Relaxed structures from a DFT study of the reaction N-H* + Ga(NMe2)3 → N-Ga(NMe2)2* + HNMe2 (first ligand exchange) on GaN(10-10), with one NH2 on each top Ga and one H on each top N

They can include metastable forms and reference structures, such as a clean host or a free molecule. Learned potentials proposed many of the starting structures, and made any amorphous part.

A slab (C6Ga49H54N63), relaxed in r2SCAN+rVV10 with the first 72 atoms held:
172
Lattice="10.8451 0 0 -4.9375 9.0948 0 0 0 32.5" pbc="T T F"
H 2.153 0.94 6
H 4.947 2.454 6.001
H 7.739 3.969 6
H -0.313 5.485 6.001
H 2.476 7.003 6
H 5.271 8.517 6.001
H 4.32 0.944 6.148
H 7.113 2.458 6.148
H -0.94 3.975 6.149
H 1.854 5.49 6.149
H 4.644 7.007 6.148
H -3.407 8.523 6.148
N 1.445 0.383 6.471
N 4.237 1.899 6.471
N 7.03 3.414 6.471
N -1.023 4.93 6.472
N 1.769 6.446 6.472
N 4.561 7.962 6.471
H 8.385 1.216 7.479
H 0.332 2.733 7.479
H 3.125 4.248 7.479
H 5.918 5.764 7.479
H -2.135 7.279 7.479
H 0.656 8.796 7.479
Ga 1.394 0.711 8.309
Ga 4.186 2.227 8.309
Ga 6.979 3.743 8.309
Ga -1.074 5.258 8.309
Ga 1.718 6.775 8.31
Ga 4.51 8.29 8.309
N 8.537 0.934 8.448
N 0.484 2.45 8.448
N 3.276 3.966 8.448
N 6.068 5.481 8.448
N -1.985 6.997 8.448
N 0.807 8.513 8.448
Ga 6.809 0.778 9.312
N 3.084 0.95 9.274
Ga -1.244 2.294 9.312
N 5.876 2.466 9.274
Ga 1.548 3.81 9.312
N 8.668 3.982 9.274
Ga 4.341 5.326 9.312
N 0.615 5.498 9.275
Ga -3.712 6.841 9.312
N 3.407 7.013 9.274
Ga -0.92 8.357 9.312
N 6.199 8.529 9.274
N 7.122 0.198 11.128
Ga 2.79 1.514 11.105
N -0.93 1.714 11.127
Ga 5.582 3.03 11.106
N 1.862 3.23 11.127
Ga 8.374 4.546 11.106
N 4.654 4.745 11.127
Ga 0.321 6.062 11.106
N -3.399 6.261 11.127
Ga 3.113 7.577 11.106
N -0.607 7.777 11.128
Ga 5.905 9.093 11.105
Ga 5.421 0.001 12.048
N 1.697 0.198 12.031
Ga 8.213 1.517 12.048
N 4.489 1.714 12.031
Ga 0.16 3.033 12.048
N 7.282 3.229 12.032
Ga 2.952 4.549 12.048
N -0.771 4.745 12.032
Ga 5.745 6.064 12.048
N 2.021 6.261 12.031
Ga -2.309 7.58 12.048
N 4.813 7.777 12.031
Ga 1.397 0.757 13.863
N 8.516 0.957 13.876
Ga 4.186 2.276 13.863
N 0.465 2.469 13.874
Ga 6.978 3.791 13.868
N 3.258 3.988 13.876
Ga -1.079 5.307 13.864
N 6.05 5.503 13.877
Ga 1.716 6.819 13.863
N -2.004 7.02 13.878
Ga 4.51 8.339 13.859
N 0.79 8.533 13.876
Ga 6.814 0.758 14.795
N 3.1 0.956 14.781
Ga -1.235 2.279 14.791
N 5.887 2.471 14.794
Ga 1.555 3.788 14.797
N 8.676 3.989 14.798
Ga 4.352 5.303 14.801
N 0.621 5.499 14.779
Ga -3.702 6.818 14.804
N 3.422 7.019 14.778
Ga -0.91 8.337 14.803
N 6.208 8.531 14.778
Ga -0.006 0.024 16.591
N 7.12 0.206 16.631
Ga 2.789 1.531 16.602
N 9.907 1.72 16.619
Ga 5.563 3.038 16.616
N 1.864 3.227 16.617
Ga -2.47 4.573 16.623
N 4.657 4.737 16.631
Ga 0.307 6.075 16.6
N -3.399 6.258 16.634
Ga 3.099 7.594 16.592
N -0.606 7.777 16.627
N 1.712 0.174 17.448
N 2.036 6.233 17.44
Ga 8.219 1.515 17.526
N 4.511 1.672 17.507
N 7.288 3.216 17.501
N -0.747 4.708 17.501
N 4.831 7.747 17.467
Ga 0.198 2.988 17.605
Ga 2.96 4.527 17.572
Ga 5.765 6.022 17.597
Ga -2.295 7.559 17.593
Ga 0.504 9.038 17.616
H 1.475 0.523 18.386
H 4.282 2.044 18.436
H -0.92 5.09 18.439
H 1.864 6.623 18.377
H 4.675 8.041 18.43
H 7.127 3.458 18.483
N 0.542 2.204 19.276
N 3.232 3.94 19.332
N 0.959 8.248 19.269
N 8.519 1.034 19.385
N 6.088 5.688 19.408
N -1.955 7.019 19.353
H 8.107 0.11 19.53
H 9.536 0.932 19.473
H 1.494 2.404 19.575
H 0.231 7.603 19.571
H 4.073 4.369 19.71
H -2.807 6.569 19.698
H 6.197 4.742 19.775
H 2.477 4.203 19.959
H -1.778 7.801 19.976
H -0.078 2.487 20.051
H 5.514 6.204 20.064
H 1.18 8.819 20.079
H 5.254 1.461 20.255
H -1.955 4.609 20.397
H -0.218 4.68 20.721
C 5.302 2.102 21.136
H 4.398 2.717 21.127
N 6.498 2.939 21.098
C -1.195 4.39 21.15
H 4.475 8.346 21.081
Ga 8.11 1.93 21.197
N -1.229 3 21.521
H 5.246 1.447 22.02
H 5.511 4.564 22.017
H -1.373 5.075 21.996
C 3.984 8.353 22.06
N 7.953 0.325 22.163
C 6.401 3.936 22.164
H 7.273 4.59 22.167
H 3.51 7.367 22.196
H 0.723 2.887 22.322
C -0.325 2.692 22.607
H 4.789 8.42 22.814
H -0.401 1.638 22.882
H 6.305 3.495 23.17
C 7.426 0.392 23.51
H -0.525 3.292 23.509
H 6.712 1.212 23.609
H 1.962 8.559 23.779
H 8.211 0.545 24.272

A slab (C6Ga49H54N63), relaxed in r2SCAN+rVV10 with the first 72 atoms held:
172
Lattice="10.8451 0 0 -4.9375 9.0948 0 0 0 32.5" pbc="T T F"
H 2.153 0.94 6
H 4.947 2.454 6.001
H 7.739 3.969 6
H -0.313 5.485 6.001
H 2.476 7.003 6
H 5.271 8.517 6.001
H 4.32 0.944 6.148
H 7.113 2.458 6.148
H -0.94 3.975 6.149
H 1.854 5.49 6.149
H 4.644 7.007 6.148
H -3.407 8.523 6.148
N 1.445 0.383 6.471
N 4.237 1.899 6.471
N 7.03 3.414 6.471
N -1.023 4.93 6.472
N 1.769 6.446 6.472
N 4.561 7.962 6.471
H 8.385 1.216 7.479
H 0.332 2.733 7.479
H 3.125 4.248 7.479
H 5.918 5.764 7.479
H -2.135 7.279 7.479
H 0.656 8.796 7.479
Ga 1.394 0.711 8.309
Ga 4.186 2.227 8.309
Ga 6.979 3.743 8.309
Ga -1.074 5.258 8.309
Ga 1.718 6.775 8.31
Ga 4.51 8.29 8.309
N 8.537 0.934 8.448
N 0.484 2.45 8.448
N 3.276 3.966 8.448
N 6.068 5.481 8.448
N -1.985 6.997 8.448
N 0.807 8.513 8.448
Ga 6.809 0.778 9.312
N 3.084 0.95 9.274
Ga -1.244 2.294 9.312
N 5.876 2.466 9.274
Ga 1.548 3.81 9.312
N 8.668 3.982 9.274
Ga 4.341 5.326 9.312
N 0.615 5.498 9.275
Ga -3.712 6.841 9.312
N 3.407 7.013 9.274
Ga -0.92 8.357 9.312
N 6.199 8.529 9.274
N 7.122 0.198 11.128
Ga 2.79 1.514 11.105
N -0.93 1.714 11.127
Ga 5.582 3.03 11.106
N 1.862 3.23 11.127
Ga 8.374 4.546 11.106
N 4.654 4.745 11.127
Ga 0.321 6.062 11.106
N -3.399 6.261 11.127
Ga 3.113 7.577 11.106
N -0.607 7.777 11.128
Ga 5.905 9.093 11.105
Ga 5.421 0.001 12.048
N 1.697 0.198 12.031
Ga 8.213 1.517 12.048
N 4.489 1.714 12.031
Ga 0.16 3.033 12.048
N 7.282 3.229 12.032
Ga 2.952 4.549 12.048
N -0.771 4.745 12.032
Ga 5.745 6.064 12.048
N 2.021 6.261 12.031
Ga -2.309 7.58 12.048
N 4.813 7.777 12.031
Ga 1.397 0.759 13.863
N 8.518 0.956 13.875
Ga 4.184 2.275 13.863
N 0.466 2.47 13.876
Ga 6.977 3.791 13.865
N 3.255 3.987 13.876
Ga -1.074 5.308 13.863
N 6.049 5.504 13.88
Ga 1.715 6.819 13.863
N -2.003 7.02 13.876
Ga 4.509 8.338 13.862
N 0.789 8.533 13.875
Ga 6.815 0.757 14.794
N 3.097 0.956 14.786
Ga -1.234 2.275 14.794
N 5.886 2.47 14.787
Ga 1.555 3.788 14.803
N -2.165 3.987 14.787
Ga 4.346 5.302 14.799
N 0.625 5.501 14.785
Ga -3.7 6.822 14.799
N 3.418 7.018 14.781
Ga -0.91 8.337 14.803
N 6.211 8.534 14.781
Ga -0.004 0.027 16.596
N 7.118 0.208 16.625
Ga 2.782 1.531 16.608
N 9.907 1.722 16.625
Ga 5.568 3.037 16.606
N 1.862 3.229 16.626
Ga -2.467 4.563 16.606
N 4.651 4.732 16.63
Ga 0.313 6.078 16.607
N -3.389 6.256 16.628
Ga 3.093 7.596 16.595
N -0.609 7.776 16.625
N 4.832 7.744 17.443
N 1.715 0.168 17.475
Ga 8.216 1.511 17.547
N 4.508 1.677 17.492
N 7.292 3.213 17.491
N -0.749 4.711 17.491
N 2.038 6.231 17.474
Ga 0.192 2.989 17.615
Ga 2.967 4.522 17.593
Ga 5.768 6.021 17.562
Ga -2.294 7.552 17.593
Ga 0.502 9.043 17.613
H 1.475 0.541 18.405
H 4.293 1.989 18.442
H 7.089 3.591 18.423
H -0.898 5.068 18.439
H 1.857 6.637 18.404
H 4.696 7.992 18.421
N 0.545 2.246 19.296
N 6.06 5.488 19.342
N -1.896 6.995 19.346
N 0.932 8.344 19.294
H 9.567 0.75 19.384
N 8.552 0.888 19.355
N 3.196 3.9 19.354
H 3.175 9.057 19.383
H 1.473 2.545 19.598
H 0.189 7.714 19.595
H 4.152 3.846 19.682
H -2.415 6.188 19.669
H 5.18 5.395 19.841
H 6.566 6.201 19.86
H 6.068 2.502 20.044
H 8.555 3.849 20.042
H -0.094 2.449 20.075
H 2.68 4.418 20.058
H -2.007 7.71 20.057
H 1.103 8.99 20.076
H 3.74 7.187 20.723
H 5.909 8.376 20.736
H 4.639 1.898 20.907
H -0.996 4.711 20.894
C 5.682 2.233 21.034
C -1.85 4.027 21.03
Ga 8.351 1.259 21.388
N 6.488 1.191 21.623
N -1.425 2.784 21.625
H 5.647 3.165 21.629
H 8.239 4.575 21.623
C 3.591 7.549 21.767
C 5.673 8.682 21.782
H 2.513 7.631 21.919
H 0.281 0.534 21.954
N 4.256 8.802 22.032
H 3.972 6.751 22.422
H 6.127 7.92 22.432
H 0.086 3.6 22.848
H 4.979 0.378 22.851
C 5.983 0.819 22.932
C -0.837 3.007 22.932
H 6.638 0.083 23.401
H -0.585 2.058 23.407
H 5.9 1.677 23.62
H -1.507 3.555 23.617

A slab (C6Ga49H54N63), relaxed in r2SCAN+rVV10 with the first 72 atoms held:
172
Lattice="10.8451 0 0 -4.9375 9.0948 0 0 0 32.5" pbc="T T F"
H 2.153 0.94 6
H 4.947 2.454 6.001
H 7.739 3.969 6
H -0.313 5.485 6.001
H 2.476 7.003 6
H 5.271 8.517 6.001
H 4.32 0.944 6.148
H 7.113 2.458 6.148
H -0.94 3.975 6.149
H 1.854 5.49 6.149
H 4.644 7.007 6.148
H -3.407 8.523 6.148
N 1.445 0.383 6.471
N 4.237 1.899 6.471
N 7.03 3.414 6.471
N -1.023 4.93 6.472
N 1.769 6.446 6.472
N 4.561 7.962 6.471
H 8.385 1.216 7.479
H 0.332 2.733 7.479
H 3.125 4.248 7.479
H 5.918 5.764 7.479
H -2.135 7.279 7.479
H 0.656 8.796 7.479
Ga 1.394 0.711 8.309
Ga 4.186 2.227 8.309
Ga 6.979 3.743 8.309
Ga -1.074 5.258 8.309
Ga 1.718 6.775 8.31
Ga 4.51 8.29 8.309
N 8.537 0.934 8.448
N 0.484 2.45 8.448
N 3.276 3.966 8.448
N 6.068 5.481 8.448
N -1.985 6.997 8.448
N 0.807 8.513 8.448
Ga 6.809 0.778 9.312
N 3.084 0.95 9.274
Ga -1.244 2.294 9.312
N 5.876 2.466 9.274
Ga 1.548 3.81 9.312
N 8.668 3.982 9.274
Ga 4.341 5.326 9.312
N 0.615 5.498 9.275
Ga -3.712 6.841 9.312
N 3.407 7.013 9.274
Ga -0.92 8.357 9.312
N 6.199 8.529 9.274
N 7.122 0.198 11.128
Ga 2.79 1.514 11.105
N -0.93 1.714 11.127
Ga 5.582 3.03 11.106
N 1.862 3.23 11.127
Ga 8.374 4.546 11.106
N 4.654 4.745 11.127
Ga 0.321 6.062 11.106
N -3.399 6.261 11.127
Ga 3.113 7.577 11.106
N -0.607 7.777 11.128
Ga 5.905 9.093 11.105
Ga 5.421 0.001 12.048
N 1.697 0.198 12.031
Ga 8.213 1.517 12.048
N 4.489 1.714 12.031
Ga 0.16 3.033 12.048
N 7.282 3.229 12.032
Ga 2.952 4.549 12.048
N -0.771 4.745 12.032
Ga 5.745 6.064 12.048
N 2.021 6.261 12.031
Ga -2.309 7.58 12.048
N 4.813 7.777 12.031
Ga 1.396 0.759 13.864
N 8.518 0.957 13.876
Ga 4.184 2.276 13.863
N 0.466 2.471 13.879
Ga 6.978 3.792 13.864
N 3.254 3.986 13.877
Ga -1.074 5.307 13.863
N 6.047 5.503 13.878
Ga 1.716 6.819 13.863
N -2.003 7.019 13.874
Ga 4.51 8.339 13.861
N 0.788 8.533 13.875
Ga 6.815 0.758 14.792
N 3.097 0.957 14.789
Ga -1.234 2.275 14.797
N 5.886 2.47 14.785
Ga 1.557 3.787 14.808
N -2.164 3.986 14.785
Ga 4.346 5.302 14.8
N 0.626 5.499 14.785
Ga -3.703 6.822 14.797
N 3.42 7.019 14.778
Ga -0.912 8.336 14.8
N 6.21 8.536 14.783
Ga -0.005 0.022 16.6
N 7.119 0.206 16.623
Ga 2.78 1.527 16.611
N 9.906 1.719 16.632
Ga 5.569 3.046 16.602
N 1.861 3.225 16.641
Ga -2.47 4.568 16.603
N 4.642 4.732 16.628
Ga 0.309 6.079 16.605
N -3.394 6.258 16.618
Ga 3.102 7.597 16.592
N -0.615 7.775 16.623
N 1.714 0.169 17.479
Ga 8.21 1.514 17.546
N 4.512 1.678 17.49
N 7.291 3.215 17.485
N -0.752 4.714 17.489
N 2.036 6.243 17.465
N 4.838 7.737 17.452
Ga 0.181 2.994 17.618
Ga 2.954 4.533 17.596
Ga 5.771 6.01 17.576
Ga -2.301 7.547 17.592
Ga 0.502 9.035 17.6
H 1.476 0.542 18.41
H 7.093 3.615 18.412
H -0.917 5.082 18.432
H 1.853 6.642 18.396
H 4.69 7.987 18.429
H 4.369 1.97 18.457
N 0.529 2.266 19.313
N 6.086 5.385 19.315
N -1.938 6.94 19.334
N 0.902 8.341 19.292
H 9.53 0.709 19.396
N 8.521 0.873 19.353
N 3.251 4.245 19.427
H 3.128 9.05 19.371
H -2.583 6.214 19.629
H 0.171 7.694 19.584
H 1.382 2.687 19.672
H 5.207 4.985 19.655
H 3.377 3.318 19.81
H 2.622 4.746 20.043
H 6.326 6.119 19.975
H -1.974 7.66 20.048
H -0.165 2.417 20.06
H 6.041 2.558 20.052
H 8.52 3.848 20.056
H 1.067 8.983 20.078
H 3.703 7.156 20.721
H 5.845 8.341 20.743
H 4.598 1.86 20.826
H -1.031 4.694 20.919
C 5.625 2.231 21.011
C -1.884 4.01 21.046
Ga 8.299 1.245 21.385
N 6.431 1.191 21.597
N -1.461 2.757 21.626
H 5.523 3.134 21.638
H 8.206 4.549 21.646
C 3.526 7.526 21.757
C 5.606 8.658 21.786
H 0.215 0.51 21.95
H 2.446 7.611 21.885
N 4.188 8.781 22.03
H 3.89 6.731 22.425
H 6.059 7.901 22.443
H 4.908 0.307 22.759
C 5.897 0.776 22.88
C -0.87 2.966 22.935
H 0.056 3.555 22.855
H 6.558 0.048 23.354
H -0.624 2.012 23.404
H 5.768 1.616 23.582
H -1.536 3.513 23.623

A slab (C6Ga49H54N63), relaxed in r2SCAN+rVV10 with the first 72 atoms held:
172
Lattice="10.8451 0 0 -4.9375 9.0948 0 0 0 32.5" pbc="T T F"
H 2.153 0.94 6
H 4.947 2.454 6.001
H 7.739 3.969 6
H -0.313 5.485 6.001
H 2.476 7.002 6
H 5.27 8.517 6.001
H 4.32 0.944 6.148
H 7.113 2.458 6.148
H -0.94 3.975 6.149
H 1.854 5.49 6.149
H 4.644 7.007 6.148
H -3.407 8.523 6.148
N 1.445 0.383 6.471
N 4.237 1.899 6.471
N 7.03 3.414 6.471
N -1.023 4.93 6.472
N 1.769 6.446 6.472
N 4.561 7.962 6.471
H 8.385 1.216 7.479
H 0.332 2.733 7.479
H 3.125 4.248 7.479
H 5.918 5.764 7.479
H -2.136 7.279 7.479
H 0.656 8.796 7.479
Ga 1.394 0.711 8.309
Ga 4.186 2.227 8.309
Ga 6.978 3.742 8.309
Ga -1.074 5.258 8.31
Ga 1.718 6.775 8.31
Ga 4.51 8.29 8.309
N 8.537 0.934 8.448
N 0.484 2.45 8.448
N 3.276 3.966 8.448
N 6.068 5.481 8.448
N -1.985 6.997 8.448
N 0.807 8.513 8.448
Ga 6.809 0.778 9.312
N 3.084 0.95 9.274
Ga -1.244 2.294 9.312
N 5.876 2.466 9.274
Ga 1.548 3.81 9.312
N 8.668 3.982 9.274
Ga 4.341 5.326 9.312
N 0.615 5.498 9.275
Ga -3.712 6.842 9.312
N 3.407 7.013 9.274
Ga -0.92 8.357 9.312
N 6.199 8.529 9.274
N 7.122 0.198 11.128
Ga 2.79 1.514 11.105
N -0.93 1.714 11.127
Ga 5.582 3.03 11.106
N 1.862 3.23 11.127
Ga 8.374 4.546 11.106
N 4.654 4.746 11.127
Ga 0.321 6.062 11.106
N -3.399 6.261 11.127
Ga 3.113 7.577 11.106
N -0.607 7.777 11.128
Ga 5.905 9.093 11.105
Ga 5.421 0.001 12.048
N 1.697 0.198 12.031
Ga 8.213 1.517 12.047
N 4.49 1.714 12.031
Ga 0.16 3.033 12.048
N 7.282 3.229 12.032
Ga 2.952 4.549 12.048
N -0.771 4.745 12.031
Ga 5.744 6.064 12.048
N 2.021 6.261 12.031
Ga -2.309 7.58 12.048
N 4.813 7.777 12.031
Ga 1.394 0.76 13.863
N 8.518 0.953 13.874
Ga 4.186 2.276 13.867
N 0.465 2.473 13.877
Ga 6.974 3.791 13.864
N 3.258 3.987 13.877
Ga -1.076 5.303 13.863
N 6.049 5.504 13.878
Ga 1.718 6.823 13.859
N -2.002 7.017 13.877
Ga 4.513 8.337 13.863
N 0.786 8.536 13.876
Ga 6.818 0.763 14.791
N 3.095 0.955 14.794
Ga 9.608 2.272 14.797
N 5.884 2.473 14.797
Ga 1.56 3.787 14.8
N 8.675 3.983 14.78
Ga 4.351 5.303 14.804
N 0.63 5.503 14.778
Ga -3.702 6.821 14.803
N 3.416 7.016 14.778
Ga -0.916 8.337 14.794
N -4.63 8.535 14.782
Ga -0.003 0.016 16.603
N 7.115 0.204 16.619
Ga 2.771 1.522 16.615
N -0.929 1.711 16.618
Ga 5.583 3.057 16.622
N 1.864 3.221 16.631
Ga 8.36 4.559 16.6
N 4.655 4.743 16.633
Ga 0.307 6.079 16.592
N -3.398 6.262 16.627
Ga 3.11 7.603 16.591
N -0.61 7.785 16.63
N -0.756 4.717 17.441
N 4.827 7.753 17.449
N 1.719 0.157 17.507
N 4.496 1.7 17.5
N 7.306 3.192 17.501
N 2.039 6.231 17.467
Ga 0.488 9.094 17.525
Ga 8.25 1.472 17.606
Ga 0.167 3.011 17.571
Ga 2.973 4.506 17.597
Ga 5.758 6.043 17.593
Ga -2.288 7.523 17.616
H 1.49 0.53 18.436
H 7.132 3.574 18.438
H -0.927 5.106 18.378
H 1.883 6.526 18.431
H 4.59 8.102 18.387
H 4.335 1.943 18.482
N 8.592 0.687 19.276
N 0.439 2.425 19.332
N -1.831 6.737 19.271
N 3.298 4.171 19.407
N 6.098 5.495 19.351
N 0.781 8.609 19.385
H 0.364 7.687 19.522
H 1.797 8.503 19.477
H 9.542 0.888 19.578
H -2.556 6.086 19.569
H 1.28 2.853 19.711
H 5.246 5.045 19.694
H 3.401 3.223 19.772
H -0.316 2.686 19.959
H 6.278 6.273 19.979
H 7.97 0.965 20.051
H 2.724 4.687 20.064
H -1.621 7.31 20.082
H -2.496 9.039 20.265
H 6.092 3.088 20.404
H 7.831 3.15 20.723
C 2.497 0.586 21.145
H 1.595 1.204 21.141
N 3.695 1.421 21.1
H 1.6 6.776 21.059
Ga 5.306 0.408 21.195
C 6.853 2.864 21.155
N 6.813 1.473 21.524
H 2.715 3.051 22.015
H 6.681 3.549 22.003
H -2.492 9.027 22.03
C 1.143 6.813 22.053
C 3.604 2.421 22.163
H 4.476 3.074 22.162
H 0.655 5.84 22.223
N 0.198 7.899 22.164
H 8.765 1.343 22.326
C 7.715 1.158 22.609
H 1.973 6.88 22.78
H 7.629 0.105 22.885
H 3.508 1.984 23.171
H 7.519 1.76 23.511
C -0.309 7.982 23.517
H -1.004 8.818 23.622
H -0.851 7.066 23.796
H 0.49 8.121 24.268

A slab (C4Ga49H47N62), relaxed in r2SCAN+rVV10 with the first 72 atoms held:
162
Lattice="10.8451 0 0 -4.9375 9.0948 0 0 0 32.5" pbc="T T F"
H 2.153 0.94 6
H 4.947 2.454 6.001
H 7.739 3.969 6
H -0.313 5.485 6.001
H 2.476 7.003 6
H 5.271 8.517 6.001
H 4.32 0.944 6.148
H 7.113 2.458 6.148
H -0.94 3.975 6.149
H 1.854 5.49 6.149
H 4.644 7.007 6.148
H -3.407 8.523 6.148
N 1.445 0.383 6.471
N 4.237 1.899 6.471
N 7.03 3.414 6.471
N -1.023 4.93 6.472
N 1.769 6.446 6.472
N 4.561 7.962 6.471
H 8.385 1.216 7.479
H 0.332 2.733 7.479
H 3.125 4.248 7.479
H 5.918 5.764 7.479
H -2.135 7.279 7.479
H 0.656 8.796 7.479
Ga 1.394 0.711 8.309
Ga 4.186 2.227 8.309
Ga 6.979 3.743 8.309
Ga -1.074 5.258 8.309
Ga 1.718 6.775 8.31
Ga 4.51 8.29 8.309
N 8.537 0.934 8.448
N 0.484 2.45 8.448
N 3.276 3.966 8.448
N 6.068 5.481 8.448
N -1.985 6.997 8.448
N 0.807 8.513 8.448
Ga 6.809 0.778 9.312
N 3.084 0.95 9.274
Ga -1.244 2.294 9.312
N 5.876 2.466 9.274
Ga 1.548 3.81 9.312
N 8.668 3.982 9.274
Ga 4.341 5.326 9.312
N 0.615 5.498 9.275
Ga -3.712 6.841 9.312
N 3.407 7.013 9.274
Ga -0.92 8.357 9.312
N 6.199 8.529 9.274
N 7.122 0.198 11.128
Ga 2.79 1.514 11.105
N -0.93 1.714 11.127
Ga 5.582 3.03 11.106
N 1.862 3.23 11.127
Ga 8.374 4.546 11.106
N 4.654 4.745 11.127
Ga 0.321 6.062 11.106
N -3.399 6.261 11.127
Ga 3.113 7.577 11.106
N -0.607 7.777 11.128
Ga 5.905 9.093 11.105
Ga 5.421 0.001 12.048
N 1.697 0.198 12.031
Ga 8.213 1.517 12.048
N 4.489 1.714 12.031
Ga 0.16 3.033 12.048
N 7.282 3.229 12.032
Ga 2.952 4.549 12.048
N -0.771 4.745 12.032
Ga 5.745 6.064 12.048
N 2.021 6.261 12.031
Ga -2.309 7.58 12.048
N 4.813 7.777 12.031
Ga 1.395 0.76 13.861
N 8.512 0.955 13.877
Ga 4.191 2.276 13.862
N 0.463 2.471 13.876
Ga 6.981 3.789 13.868
N 3.258 3.987 13.874
Ga -1.075 5.307 13.866
N 6.047 5.498 13.873
Ga 1.719 6.821 13.866
N -2.005 7.019 13.876
Ga 4.505 8.338 13.862
N 0.789 8.533 13.877
Ga 6.815 0.753 14.81
N 3.101 0.953 14.776
Ga 9.604 2.276 14.795
N 5.891 2.471 14.788
Ga 1.557 3.792 14.794
N -2.164 3.994 14.798
Ga 4.348 5.303 14.8
N 0.625 5.504 14.789
Ga 7.135 6.816 14.786
N 3.419 7.018 14.79
Ga -0.908 8.334 14.796
N 6.209 8.532 14.776
Ga 10.818 0.025 16.586
N 7.106 0.186 16.638
Ga 2.796 1.551 16.587
N 9.894 1.713 16.619
Ga 5.574 3.042 16.61
N 1.859 3.236 16.616
Ga -2.471 4.564 16.626
N 4.652 4.743 16.624
Ga 0.323 6.067 16.616
N 7.434 6.257 16.618
Ga 3.102 7.592 16.614
N -0.619 7.759 16.63
N 1.702 0.202 17.442
N 4.512 1.675 17.477
N 7.3 3.204 17.492
N -0.747 4.718 17.508
N 2.044 6.231 17.497
Ga -2.329 7.588 17.5
N 4.837 7.752 17.484
Ga 8.214 1.473 17.592
Ga 0.177 2.982 17.576
Ga 2.967 4.507 17.596
Ga 5.749 6.025 17.588
Ga 0.484 9.033 17.634
H 1.533 0.58 18.382
H 4.331 2.055 18.414
H 7.128 3.56 18.437
H 1.833 6.604 18.431
H 4.662 8.132 18.421
H -0.805 4.997 18.497
N 8.56 0.828 19.331
N 0.53 2.32 19.302
N 3.362 3.803 19.297
N 6.117 5.39 19.332
N -2.255 7.196 19.388
N 0.721 8.381 19.366
H -2.662 6.272 19.55
H 7.865 0.133 19.596
H -0.201 1.675 19.597
H 2.642 3.138 19.576
H 5.461 4.648 19.572
H -2.88 7.829 19.888
H 5.935 0.065 19.962
H 0.556 3.061 19.996
H 3.386 4.499 20.033
H 8.543 1.536 20.058
H 6.019 6.085 20.066
Ga -0.545 7.44 20.419
H 3.059 0.902 20.588
N -0.082 5.627 20.758
H 1.957 6.104 20.925
H -2.058 4.902 20.973
H 1.553 4.444 21.407
C 1.204 5.487 21.424
H -0.802 3.779 21.491
C -1.083 4.843 21.465
C 3.511 0.766 21.578
H 4.433 1.382 21.596
N -1.206 8.46 21.862
H 2.822 1.213 22.309
H -1.226 5.151 22.515
H 1.179 5.786 22.486
C -0.647 8.28 23.183
H 0.327 8.786 23.327
H -0.502 7.219 23.397
H -1.323 8.68 23.952
